First-principles data

Compound	Symmetry	Case	Functional	Formation enthalpy [eV]
scandium indium oxide (Sc3InO2)	Pmmn, No. 59	neutral oxygen vacancy (V_O), 24-atom host supercell, chemical potentials taken from the elemental phases	MACE-MPA-0 (machine-learned potential)	6.32
RuGa	P4/mmm	neutral Ga vacancy, under -1.5% of biaxial strain in the (001) plane, 32-atom cell, Ga-rich	DFT-PBEsol	3.23